Computed values

According to hybrid DFT (HSE06), hydrogen at an interstitial site next to hydrogen at an interstitial site in rutile (titania) (charge +1, spin 1/2, about C1 symmetry, nucleus: Ti with 6 O at 1.99 to 2.04 Å, with the most spin) (remark: hardly checked against measurements for such a metal; this charge is never the stable one; the orbital term is left out, and may be large) has an anisotropic HFCC b(⁴⁷Ti) in A∥ = A_iso + 2b of 13.2 MHz.
At the DD-PBE0 on HSE06 geometries level, a missing nitrogen atom next to a titanium-on-silicon substitution in beta-silicon nitride (charge -3, spin 1, on the N site with 3 Si at a mean 1.74 Å, about Cs symmetry, nucleus: Ti with 3 N at 2.02 to 2.11 Å and 2 Si at 2.48 Å, part of the defect and with the most spin) (remark: transition-metal guests' couplings missed their lab check; the ground state is unsure; the orbital term is left out, and may be large) shows an anisotropic HFCC b(⁴⁷Ti) in A∥ = A_iso + 2b of -4.67 MHz.
At the PBEsol on HSE06 geometries level, interstitial Ti in diamond cubic Si (Fd-3m) (charge +2, spin 1, about C3v symmetry, nucleus: Ti with 10 Si at 2.48 to 2.81 Å, part of the defect and with the most spin) (remark: transition-metal guests' couplings missed their lab check; the orbital term is left out, and may be large) shows an anisotropic HFCC b(⁴⁷Ti) in A∥ = A_iso + 2b of 1.16 MHz.
According to PBEsol on HSE06 geometries, a missing carbon atom next to a titanium-on-silicon substitution in 4H-silicon carbide (No. 186) (4H polytype, charge -1, spin 1/2, on the hexagonal site of C and the quasi-cubic site of Si, about Cs symmetry, nucleus: Ti with 3 C at 2.07 to 2.19 Å and 1 Si at 2.63 Å, part of the defect and with the most spin) (remark: transition-metal guests' couplings missed their lab check; the orbital term is left out, and may be large) has an anisotropic HFCC b(⁴⁷Ti) in A∥ = A_iso + 2b of -8.03 MHz.